Task: estimate the r²SCAN+rVV10 result for ScBN₂ (space group Pmm2).
Answer: crystal density 3.381 g cm⁻³, average nearest-neighbor distance 1.612 Å, a-axis length 2.767 Å, unit-cell parameter b 5.185 Å, c-axis lattice parameter 5.737 Å and mean bond length between the Sc site and its 3 nearest neighbours 2.027 Å

Experiment gives HfSi (FeB type, Pnma) a density of 10.27 g/cm³.
Q: What does LDA give for HfSi (space group Cmmm)?
A: The crystal density is 10.33 g cm⁻³, the average nearest-neighbor distance is 2.701 Å, the a-axis length is 3.828 Å, the unit-cell parameter b is 4.550 Å, the c-axis lattice parameter is 3.812 Å and the mean bond length between the Hf site and its 12 nearest neighbours is 2.881 Å.

Q: What does PET-OMat-S (machine-learned potential) give for MgPd₂Li (space group Fm3̄m)?
A: The longitudinal acoustic velocity (polycrystalline average) is 4.373 km/s, the transverse wave speed c_T in a polycrystalline solid is 2.269 km/s and the Debye temperature from elastic constants is 307.5 K.

Q: What does SCAN give for IrSi (space group Pm-3m)?
A: The DOS near E_F (about ±0.2 eV) is 1.061 states/eV per atom.

Task: estimate the PET-MAD-S 1.6+D3(BJ) (machine-learned potential) result for Sn₄S₇Se (space group P3m1) ((0001) plane strained biaxially by +2.4%).
Answer: mean atomic volume 24 Å^3/atom

Q: What does SevenNet-l3i5 (machine-learned potential) give for Ga₃AlCu₄O₈ (space group P3̄m1)?
A: The formation enthalpy is -1.5 eV/atom.

Task: estimate the MACE-MPA-0+D3(BJ) (machine-learned potential) result for Hf₂PbBaO₆ (space group Pmm2) (remark: without LO-TO splitting).
Answer: highest phonon wavenumber at q = 0 (without LO–TO splitting) 730 cm^-1

Q: What does PBEsol give for TiCa₂SiO₆ (space group P4/mmm) (+1% strain along [110], no Poisson relaxation) (remark: doubtful)?
A: The harmonic average of the effective mass of holes over crystal directions is 1.067 mₑ.

Task: estimate the PBEsol result for Sr2PbHfO6 (space group Fm-3m).
Answer: formation enthalpy -2.6 eV/atom

Q: What does PBE give for Fe₁₀V₂Sm (space group Immm)?
A: The mean atomic volume is 13 Å^3/atom.

Task: estimate the PBE+D3(BJ) result for In3GaSe4 (space group P3m1) (+2% uniaxial strain along [11-20], other dimensions held).
Answer: strain energy 2.201 meV atom⁻¹ and uniaxial stress σ (positive in tension) 1.275 GPa

Q: What does PBE give for InNaSTe (space group Pmm2) (in the NaBiSTe lattice) (remark: doubtful)?
A: The DOS near E_F (about ±0.4 eV) is 0.470 states/eV per atom.